Task: estimate the PET-MAD-S 1.6 (machine-learned potential) result for Ag2RbFrTe2 (P-3m1, trigonal).
Answer: shear modulus (Hill average) 12.13 GPa, Young's modulus (Hill average) 31.03 GPa, elastic constant C11 54.84 GPa, elastic constant C12 24.95 GPa, elastic constant C13 11.76 GPa and elastic constant C33 25.63 GPa

Q: What does r2SCAN give for HfZrO4 (hafnium zirconate) (I-4m2, tetragonal)?
A: The volume is 14.2 Å³ per atom.

Task: estimate the PBEsol result for InLa2NaTe4 (P2/m, monoclinic) (remark: doubtful).
Answer: mean electronic relative permittivity 9.607 and long-wavelength refractive index (mean over directions) 3.100

Task: estimate the SCAN+rVV10 result for Ti3TaSi8 (C222, orthorhombic).
Answer: density of states within about 0.4 eV of the Fermi level 0.262 states/eV per atom and energy of mixing from TiSi2 and TaSi2 in the Fddd structure -17.41 meV/atom